Q: What does r²SCAN give for CaIrGa4 in Pmma?
A: The distance between the nearest iridium and gallium atoms is 2.38 angstrom and the distance between the nearest calcium and iridium atoms is 2.96 angstrom.